Computed values

(100)-oriented Fe2Sr2OSe2F2 surface (I4/mmm, #139), 4.0-Å-thick slab by HSE06 hybrid DFT (remark: doubtful: it includes the strain energy of another functional's geometry) → surface energy σ 0.60 J/m²